First-principles data

the Bethe-Salpeter equation (on r²SCAN's bands) predicts that NbSiS2Br6 in P-1 (gap: HSE06) has a Bethe-Salpeter binding energy E_b of the first singlet exciton of 0.984 eV, an energy of the first bright exciton relative to the lowest singlet exciton of 980 meV, a first bright exciton's total oscillator strength of 0.10 per nm³, a first bright exciton's oscillator strength in its most strongly absorbed polarisation of 0.3 per nm³ and a ΔE_ST of 213.9 meV.
the Bethe-Salpeter equation (on r²SCAN's bands) predicts that fluorite-type HgF2 (gap: HSE06) has a Bethe-Salpeter binding energy E_b of the first singlet exciton of 0.392 eV and a ΔE_ST of 58.3 meV.
the Bethe-Salpeter equation (on r²SCAN's bands) gives CsBa2Br5 in P21/c a Bethe-Salpeter binding energy E_b of the first singlet exciton of 0.758 eV, an energy of the first non-dark singlet exciton relative to the lowest singlet of 14 meV and a ΔE_ST of 70.7 meV.
the Bethe-Salpeter equation (on r²SCAN's bands) predicts that LiBePO4 in I-4 (gap: G0W0) has a Bethe-Salpeter binding energy E_b of the first singlet exciton of 1.360 eV, an energy of the first bright exciton relative to the lowest singlet exciton of 0.000 meV, an energy of the first non-dark singlet exciton relative to the lowest singlet of 0.000 meV, a first bright exciton's total oscillator strength of 0.62 per nm³, a first bright exciton's oscillator strength in its most strongly absorbed polarisation of 0.9 per nm³ and a ΔE_ST of 336.7 meV.
the Bethe-Salpeter equation (on r²SCAN's bands) gives scheelite-type PbWO4 a Bethe-Salpeter binding energy E_b of the first singlet exciton of 0.612 eV, an energy of the first bright exciton relative to the lowest singlet exciton of 0.000 meV, a first bright exciton's total oscillator strength of 5.72 per nm³, a first bright exciton's oscillator strength in its most strongly absorbed polarisation of 8.6 per nm³ and a ΔE_ST of 172.8 meV.
the Bethe-Salpeter equation (on r²SCAN's bands) predicts that Li2BeOF2 in R3m (gap: G0W0) has a Bethe-Salpeter binding energy E_b of the first singlet exciton of 1.392 eV, an energy of the first bright exciton relative to the lowest singlet exciton of 0.000 meV, an energy of the first non-dark singlet exciton relative to the lowest singlet of 0.000 meV, a first bright exciton's total oscillator strength of 4.91 per nm³, a first bright exciton's oscillator strength in its most strongly absorbed polarisation of 7.4 per nm³ and a ΔE_ST of 313.8 meV.